Calculated properties

Within SevenNet-l3i5 (machine-learned potential), Ta2CrPd9 (P4/mmm, #123) is found to have a bulk modulus B of 164 GPa. Within r2SCAN, BeCo2Si (P4/mmm, #123) is found to have a bulk modulus B of 240 GPa. Within PET-OMAD-S+D3(BJ) (machine-learned potential), Al3PAsSb (P3m1, #156) is found to have a bulk modulus B of 69 GPa. Within SevenNet-l3i5 (machine-learned potential), Sr4SiGe3 (Cm, #8) is found to have a bulk modulus B of 35 GPa. Within MACE-MPA-0 (machine-learned potential), In4Al3P4Bi3 (R3m) is found to have a bulk modulus B of 56 GPa. W7Ni (Im-3m, #229) was studied in PBEsol, where its bulk modulus B equals 307 GPa. Within PBEsol, Hg3BeS2Se2 (Cmm2, #35) is found to have a bulk modulus B of 61 GPa. MoCo3Si5 (P3m1, #156) was studied in PBEsol, where its bulk modulus B equals 201 GPa.